Simulation summary

compound & symmetry & method & remark & result \\
\hline
TiZrHf$_2$N$_4$ & I$\bar{4}$m2 & WC & - & V/N 11.1 Å^3/atom \\
W$_2$TaN$_3$ & P$\bar{6}$2m & WC & doubtful & average DOS within approximately ±0.2 eV of the Fermi level 0.463 states/eV per atom \\